Formula; Space group; Case; Theory; Remark; Surface energy [J m⁻²]
cubic PuSb (001); Fm3̄m; 6.1 Å slab; hybrid DFT (HSE06); doubtful: it includes the strain energy of another functional's geometry; 0.03